At the r2SCAN level, MgVBe₂ (Pmm2, No. 25) shows a density of 2.99 g/cm³, an energy above competing phases of 49 meV/atom, a cohesive energy of 3.63 eV/atom and a states at Fermi level of 0.43 per eV per atom.

According to r2SCAN, Mo₂CoNiPt₃ (P6₃/mmc, No. 194) has a magnetic moment of 0.26 μB per atom.

According to r²SCAN+U, GeVO₄ (Cmmm, No. 65) has a density of 5.43 g/cm³ and an energy above competing phases of 6 meV/atom.

According to r²SCAN+U+rVV10, LaFeSnO₅ (P2₁2₁2₁, No. 19) has a density of 6.26 g/cm³ and an energy above competing phases of 77 meV/atom.

At the spin-polarised G₀W₀@HSE06 level, FeF3 (Cmcm) (start: HSE06) shows a margin from the conduction edge up to the lowest empty d level by G0W0 from HSE06 of 0.00 eV.

According to r²SCAN+rVV10, Cu5TeS4 (I4/mmm) has a formation energy of -0.09 eV per atom.

According to r2SCAN, the (001) surface of FeCo4SiB2 (I4/mcm) has a work function of 4.94 eV.

According to r2SCAN, Ga₃AlO₆ (P6₃/mcm, No. 193) has a magnetic moment of 0.00 μB per atom.

At the r2SCAN level, Sr4CoN3 (C2/m) shows a density of 4.24 g/cm³, an energy above competing phases of 34 meV/atom, a cohesive energy of 3.94 eV/atom and a states at Fermi level of 0.15 per eV per atom.

According to r²SCAN+rVV10, Cu₃VO₆ (P1̄, No. 2) has a density of 4.83 g/cm³, an energy above competing phases of 23 meV/atom and a cohesive energy of 4.80 eV/atom.

At the r2SCAN level, the (101̄4) surface plane of ThZr₂Fe₉ (R3̄m, No. 166) shows a work function of 3.51 eV.

At the r2SCAN level, VTlH (P2₁/m, No. 11) (NSP calculation) shows a formation energy of 0.34 eV per atom.

At the r²SCAN+rVV10 level, Sn₂Mo₃O₈ (R3m, No. 160) shows a magnetic moment of 0.00 μB per atom.

At the r2SCAN level, the (101̄1) surface plane of V₂Mn₃Ga (P3̄m1, No. 164) shows a surface energy of 1.89 J/m².

According to r2SCAN, V2Ni3Si (P63/mmc) has a formation energy of -0.43 eV per atom.

At the HSE06 level, Na₅BO₄ (I222, No. 23) shows a theoretical band gap of 3.70 eV.